First-principles data

[ωB97X-D3(BJ)] transition state for WF6 + B(OH)(OSiH3)2 → W(OB(OSiH3)2)F5 + HF in the gas phase, singlet path; second reactant: a molecular model of boron's hydroxyl; surface modeled: silica: W-F distance (breaking bond) = 2.22 Å, Mayer bond order (MBO) of the W–F bond being broken = 0.46, H-O distance (breaking bond) = 1.29 Å, Mayer bond order (MBO) of the H–O bond being broken = 0.31, forming W–O bond length = 2.02 Å, W–O Mayer bond order (forming bond) = 0.77
[optB88-vdW//rev-vdW-DF2] CH3N(CH)CH3* → CH3N(C)CH3* + H* on Rh(111) (remark: not checked against measurements): ΔE of reaction with adsorbates at infinite separation = -0.50 eV
[ωB97X-D3(BJ)] gaseous SiH2ClSiHCl2: permanent electric dipole moment (μ) = 1.10 D
[r2SCAN] m-hafnium oxide, S–vacancy complex (S_O–V_O), 0 charge state, on the oxygen site with 3 hafnium neighbors between 2.04 and 2.14 Å: O Bader charge (mean of 2 atoms, 4.0 Å from defect centre) = -1.32 e, Bader charge on a single O atom at 4.1 Å from the defect centre = -1.34 e, Bader charge on a single Hf atom at 4.1 Å from the defect centre = 2.65 e
[rev-vdW-DF2] substitutional Mo at the Ni site 3.8 Å below the Si-terminated NiSi2(111) surface (remark: this method missed its lab check on pure metals): substitution energy of Mo for Ni relative to solid Mo and ferromagnetic bulk Ni = 1.90 eV
[DLPNO-CCSD(T)/CBS//B3LYP-D4 plus ωB97M-V/SMD solvation] aqueous Si(SiH3)2(OH)-H + HF2⁻ reaction (Si-H cleavage, Si cluster model), 1 M etchant, 3 more waters treated explicitly, associative channel (remark: this method missed its lab check): free energy of the pre-reaction complex with respect to the isolated reactants at 25 °C = 18.3 kJ/mol, Gibbs free energy of the first transition state (Si-F bond formation) relative to the separated reactants at 25 °C = 58.5 kJ/mol, Gibbs energy of the addition intermediate at 25 °C measured from the isolated reactants = 41.6 kJ/mol, relative Gibbs energy of TS2 (Si-H cleavage and H transfer, 25 °C, separated reactants = 0) = 55.0 kJ/mol, Gibbs free energy change from the separated reactants to the product complex at 25 °C = -59.6 kJ/mol
[PBEsol] Te-substituted Pca2₁ Hf0.5Zr0.5O2, 6.25% of cation sites, cell and ions relaxed to zero stress, single Hf15Zr15Te2O64 SQS cell (remark: not checked against measurements): unit-cell dimension a = 5.265 Å, b = 5.050 Å, lattice parameter c = 5.068 Å
[ωB97X-D3(BJ)] gaseous SbCl5⁻, doublet, anion of: antimony pentachloride: zero-point energy = 0.144 eV, minimum harmonic frequency ω_min = 51 cm⁻¹, max. harmonic vib. freq. = 374 cm⁻¹
[ωB97M(2) with measured sublimation enthalpies and rev-vdW-DF2's formation energy of the solid] the reaction 2 NiCp2(g) + SiCl4(g) + 4 H2(g) → Ni2Si(s) + 4 CpH(g) + 4 HCl(g) (remark: the same calculation in ωB97M-V missed its lab check): enthalpy of reaction at 298 K = 1.67 eV
[RPBE] F2 on clean CoSi2(111) with a Si-Co-Si trilayer termination, coverage 0.91 per nm², reacted: split into 2 × F (on Si), 1 F-F bond opened (remark: not checked against measurements): reactive adsorption energy relative to the gas-phase molecule (negative = exothermic) = -7.26 eV
[ωB97X-D3(BJ)] gaseous VF3⁻, quartet, anion of: vanadium trifluoride: Hirshfeld charge q(V) = 0.19 e, Hirshfeld charge q(F) per atom = -0.40 e, Hirshfeld spin density on V = 2.86, Hirshfeld N_α − N_β for each F atom = 0.05
[optB88-vdW//rev-vdW-DF2] surface reaction CH3CH(CH3)NC(CH3)NC(CH)CH3_ads → CH3CH(CH3)NCCH3_ads + CH3C(CH)N_ads at the Al/Ni-terminated (110) surface of NiAl (remark: not checked against measurements): ΔE of reaction with adsorbates at infinite separation = 0.27 eV